Computed values

The F primary knock-on atom (PKA) in aluminum fluoride (176-atom α-AlF₃ supercell at 0 K, 2-fold Al-coordinated recoil atom, kicked ≈3° from a bond, in towards the neighbour, 3° to the nearest bond, 124° off the c axis, b = 0.1 Å for the Al atom 1.8 Å ahead, one trajectory, T_recoil = 56.3 eV) was studied in r²SCAN molecular dynamics (remark: the pseudopotentials are a few % off in the closest collision), where its PKA displacement magnitude Δr(t = 2.83 fs) equals 0.66 Å, its PKA displacement magnitude Δr(t = 4.3 fs) equals 0.91 Å, its PKA displacement magnitude Δr(t = 6.13 fs) equals 0.99 Å, its PKA displacement magnitude Δr(t = 9.44 fs) equals 0.86 Å, its PKA displacement magnitude Δr(t = 13.42 fs) equals 0.64 Å and its PKA displacement magnitude Δr(t = 20.31 fs) equals 0.30 Å.

Within r²SCAN molecular dynamics, the P primary knock-on atom (PKA) in gallium phosphide (space group F-43m, No. 216) (individual trajectory, 144-atom cell, T = 0 K, struck atom bound to 4 Ga atoms and given 14.3 eV of kinetic energy, directed about 3° from [-1-1-1] and 3° from the direction of a bonding partner, Ga atom 2.4 Å forward along the recoil axis at a lateral offset of 0.1 Å) (remark: the pseudopotentials are a few % off in the closest collision) is found to have a PKA displacement magnitude Δr(t = 3.6 fs) of 0.34 Å, a PKA displacement magnitude Δr(t = 6.12 fs) of 0.56 Å, a PKA displacement magnitude Δr(t = 9.06 fs) of 0.77 Å, a PKA displacement magnitude Δr(t = 12.87 fs) of 0.90 Å, a PKA displacement magnitude Δr(t = 16.93 fs) of 0.84 Å and a PKA displacement magnitude Δr(t = 26.25 fs) of 0.44 Å.